We ran DFT-r2SCAN on NaO4V2 (space group Pnma, #62) and found that its ρ_calc is 4.50 g/cm3, its energy above the convex hull of competing phases is -20 meV atom⁻¹, its cohesive energy (E_coh) is 5.68 eV per atom and its density of states at the Fermi level is 0.30 per eV per atom.
We ran DFT-r2SCAN on Cu2Mo2O5 (space group Pmm2, #25) and found that its formation energy is -1.56 eV per atom.
When AgF5Fe (space group P-1, #2) is calculated with r2SCAN+U, the K_0 is 36 GPa.
When C5H5N3S3(20-3) (space group C2/c, #15) is calculated with r2SCAN+rVV10, the surface energy per unit area is 0.19 J m-2.
When LiN2Tc (space group R3m, #160) is calculated with DFT-r2SCAN, the shear modulus of elasticity is 123 GPa and the Young's modulus is 304 GPa.
When L21 FeNi2Sn(311) is calculated with DFT-r2SCAN, the surface energy per unit area is 1.75 J m-2.
When In2MoO5 (space group C2/c) is calculated with r2SCAN+U (remark: the magnetic order is undecided), the largest atomic magnetic moment is 1.17 Bohr magnetons, the magnetization is 0.24 T and the energy change from FM to the most stable non-FM ordering is 0.0 meV per magnetic atom.
We ran r2SCAN+rVV10 on NiSnSb2S6 (space group R3) and found that its V/N is 22.9 Å^3/atom.
When GeO6W2 (space group Pmc21, #26) is calculated with DFT-r2SCAN, the formation energy is -1.93 eV per atom.
We ran DFT-HSE06 on Lu2Sc6AlN9 (space group R-3) and found that its ρ_calc is 6.20 g/cm3 and its energy above the convex hull of competing phases is 103 meV atom⁻¹.
We ran DFT-r2SCAN on N5Sc4Y (space group C2/m, #12) and found that its ρ_calc is 4.67 g/cm3, its energy above the convex hull of competing phases is 41 meV atom⁻¹ and its cohesive energy (E_coh) is 6.51 eV per atom.
When CrO6Sc2Zn (space group P1, #1) is calculated with r2SCAN+U, the ρ_calc is 4.59 g/cm3 and the energy above the convex hull of competing phases is 71 meV atom⁻¹.